Simulation summary

Q: What does GGA-PBEsol give for Se1 V1 (space group Cmcm) (under an applied pressure of 8 GPa)?
A: The largest on-site spin moment is 1.869 μ_B.

Measurements on SiC (P63mc) find an electron mass of 0.69 m_e (6H).
Task: estimate the GGA-PBE result for 6H-SiC.
Answer: electron band mass 0.50 m_e

Q: What does MACE-MPA-0 (machine-learned potential) give for Ge3 Pt1 S7 Zr1 (space group I4mm)?
A: The ΔH<sub>f</sub> is -0.30 eV atom⁻¹.

Q: What does GGA-PBE give for Ca1 O5 Ti2 (space group Pmmn) (under an applied pressure of 10 GPa)?
A: The length of lattice vector a is 3.655 Å, the length of lattice vector b is 11.35 Å, the lattice constant c is 4.428 Å, the density is 3.902 g cm⁻³, the ⟨d<sub>NN</sub>⟩ is 1.882 Å and the shortest Ti nearest-neighbour distance is 1.725 Å.

Task: estimate the GGA-PBE result for chalcopyrite AgInSe<sub>2</sub> (space group I-42d).
Answer: lowest zone-centre optic mode frequency (negative when imaginary) 29.15 cm⁻¹

Task: estimate the DFT-LDA result for Cu1 Nb1 (space group Pm-3m).
Answer: ⟨v<sub>F</sub>⟩ 4.228 10⁵ m/s

Q: What does PET-OMat-S (machine-learned potential) give for Al5 Ta3 (space group Pmmm) (biaxially strained by -2% in the (001) plane)?
A: The E<sub>strain</sub> is 8.861 meV per atom and the direction-averaged in-plane stress σ<sub>ip</sub> (positive for tension) is -4.579 GPa.

Q: What does GFN1-xTB (tight binding) give for Si2GeSn (space group P-4m2) (-3% uniaxial strain along [001], other dimensions held)?
A: The lowest zone-centre optic mode frequency (negative when imaginary) is 11.01 cm⁻¹.

Q: What does MACE-MPA-0 (machine-learned potential) give for Pd3 Pt1 Si4 (space group R3)?
A: The G<sub>VRH</sub> is 14.31 GPa, the modulus of elasticity (Hill average) is 41.30 GPa, the c<sub>11</sub> is 133.4 GPa, the c<sub>12</sub> is 109.0 GPa, the c<sub>13</sub> is 110.1 GPa and the c<sub>33</sub> is 185.6 GPa.

Task: estimate the SevenNet-l3i5 (machine-learned potential) result for Ca1 Cd1 O3 Zn1 (space group P3m1) (biaxially strained by -4.5% in the (0001) plane).
Answer: V/N 15.0 Å3/atom

Q: What does MACE-MPA-0 (machine-learned potential) give for CaZrB4C4 (space group P4/m) (remark: without LO-TO splitting)?
A: The highest Γ-point phonon frequency is 1340 cm⁻¹.

Task: estimate the r2SCAN meta-GGA result for Co9 Nb1 Ta1 Ti1 (space group Amm2) (remark: doubtful).
Answer: spin polarisation near the Fermi level -85.98 % and largest on-site spin moment 1.179 μ_B